Within HSE06, the Be–Si complex (BeB–SiB) in h-BN (at the measured lattice, charge -1, spin 1/2, about C1 symmetry, nucleus: B with 3 N at 1.40 to 1.47 Å, 2.54 Å from the atom with the most spin) (remark: this charge is never the stable one) is found to have a ¹¹B quadrupolar coupling constant C$_Q$ of 3.74 MHz, a η$_{EFG}$ of 0.24, a site spin magnetisation (Voronoi-cell integration) of 0.012 electrons and a spin-up minus spin-down p occupation in the atom's PAW sphere of 0.005 electrons. Within r2SCAN on HSE06 geometries, the B–S complex (BAl–SN) in w-AlN (charge 0, spin 1/2, about Cs symmetry, nucleus: B with 3 N at 1.60 to 1.61 Å, part of the defect and with the most spin) (remark: this charge is never the stable one) is found to have a ¹¹B quadrupolar coupling constant C$_Q$ of -0.01 MHz and a site spin magnetisation (Voronoi-cell integration) of 0.477 electrons.